Computed values

| Formula | Case | Method | Remark | Thermochemical threshold at 0 K [eV] |
|---|---|---|---|---|
| dissociative (e,2e) reaction of gas-phase PbOF leading to neutral PbF and the O⁺ ion | - | PBE0-D3(BJ)//ωB97X-D3(BJ) | not checked against measurements | 16.53 |
| gas-phase dissociative ionization e⁻ + C5Me5H → C5Me5 + H⁺ + 2 e⁻ | parent molecule: pentamethylcyclopentadiene | PBE0-D3(BJ)//ωB97X-D3(BJ) | - | 16.76 |
| gas-phase ion-pair dissociation e⁻ + InOF → InF⁺ + O⁻ + e⁻ | - | PBE0-D3(BJ)//ωB97X-D3(BJ) | not checked against measurements | 10.44 |
| gas-phase formation of the bare Nb⁺ ion via e⁻ + Nb(NH2) → Nb⁺ + NH2 + 2e⁻ | - | r²SCAN-D4//ωB97X-D3(BJ) | not checked against measurements; an atom's spin-orbit lowering may be too small | 10.83 |
| dissociative (e,2e) reaction of gas-phase BrF5 leading to neutral BrF4 and the F⁺ ion | - | B2GP-PLYP-D3(BJ)//ωB97X-D3(BJ) | not checked against measurements | 19.67 |
| gas-phase ion-pair dissociation e⁻ + WCl4(OH) → WCl3(OH)⁺ + Cl⁻ + e⁻ | - | B2GP-PLYP-D3(BJ)//ωB97X-D3(BJ) | not checked against measurements | 7.31 |
| gas-phase ion-pair formation e⁻ + MgCl(NHtBu) → Mg(NHtBu)⁺ (rearranged) + Cl⁻ + e⁻ | - | r²SCAN-D4//ωB97X-D3(BJ) | not checked against measurements | 7.90 |
| dissociative (e,2e) reaction of gas-phase RhCl leading to Cl⁺ and atomic Rh | - | CCSD(T)//ωB97X-D3(BJ) | not checked against measurements; a ground state's spin is unsure; an atom's spin-orbit lowering may be too small | 16.37 |
| dissociative electron ionisation of an isolated RuI(CO)2 molecule into Ru(CO)2⁺, atomic iodine and 2 outgoing electrons | - | r²SCAN-D4//ωB97X-D3(BJ) | not checked against measurements | 10.55 |
| gas-phase ion-pair formation e⁻ + BHMeCl → BMeCl⁺ + H⁻ + e⁻ | - | ωB97M-V//ωB97X-D3(BJ) | not checked against measurements | 10.25 |
| gas-phase dissociative electron attachment e⁻ + 2-C5F8 → CF3CF2CCCF2 + F⁻ | parent molecule: octafluoro-2-pentyne | PBE0-D3(BJ)//ωB97X-D3(BJ) | not checked against measurements | 1.39 |
| the gas-phase dissociative electron attachment e⁻ + FeCp(SiH3)(CO) → Fe(SiH3)(CO)⁻ + Cp | - | r²SCAN-D4//ωB97X-D3(BJ) | not checked against measurements; the double hybrid and the other functionals disagree | 2.11 |
| gas-phase ion-pair dissociation e⁻ + GeBr4 → GeBr3⁺ + Br⁻ + e⁻ | - | PBE0-D3(BJ)//ωB97X-D3(BJ) | not checked against measurements | 7.90 |
| gas-phase dissociative electron attachment e⁻ + isoprene → CH3C(CH2)CCH2⁻ + H | parent molecule: 2-methyl-1,3-butadiene | r²SCAN-D4//ωB97X-D3(BJ) | not checked against measurements | 3.42 |
| the gas-phase dissociative ionization e⁻ + CFCl2 → CCl2⁺ + F + 2 e⁻ | - | B2GP-PLYP-D3(BJ)//ωB97X-D3(BJ) | not checked against measurements | 13.21 |
| dissociative electron attachment to gas-phase W(CO)5(PH3) producing W(CO)5⁻ and PH3 | - | PBE0-D3(BJ)//ωB97X-D3(BJ) | not checked against measurements | -0.52 |
| process e⁻ + SiH2(OSiH3) → SiH2 + SiH3O⁻ (dissociative attachment, gas phase) | - | CCSD(T)//ωB97X-D3(BJ) | not checked against measurements | 1.24 |
| gas-phase dissociative ionization e⁻ + Zr(MeCp) → Zr⁺ + MeCp + 2 e⁻ | - | CCSD(T)//ωB97X-D3(BJ) | not checked against measurements; a ground state's spin is unsure; an atom's spin-orbit lowering may be too small | 10.60 |
| gas-phase dissociative ionization e⁻ + SiH3(OSiMe3) → SiH2(OSiMe3)⁺ + H + 2 e⁻ | - | B2GP-PLYP-D3(BJ)//ωB97X-D3(BJ) | not checked against measurements | 10.46 |
| gas-phase dissociative ionization e⁻ + Pt(PMe3) → Pt⁺ + PMe3 + 2 e⁻ | - | B2GP-PLYP-D3(BJ)//ωB97X-D3(BJ) | not checked against measurements; includes a large, rough spin-orbit shift | 12.41 |
| gas-phase dissociative electron attachment e⁻ + Al(SiMe3)Cl2 → Al(SiMe3)Cl + Cl⁻ | - | PBE0-D3(BJ)//ωB97X-D3(BJ) | not checked against measurements | 1.37 |
| gas-phase ion-pair dissociation e⁻ + AlOF2 → AlOF⁺ + F⁻ + e⁻ | - | ωB97M-V//ωB97X-D3(BJ) | not checked against measurements | 11.83 |
| gas-phase dissociative electron attachment e⁻ + InMeCl → InMe + Cl⁻ | - | B2GP-PLYP-D3(BJ)//ωB97X-D3(BJ) | not checked against measurements | -0.80 |
| the gas-phase dissociative electron attachment e⁻ + MoO2(Me-amd) → MoO(Me-amd) + O⁻ | Me-amd: N,N'-dimethylacetamidinato | r²SCAN-D4//ωB97X-D3(BJ) | not checked against measurements | 5.57 |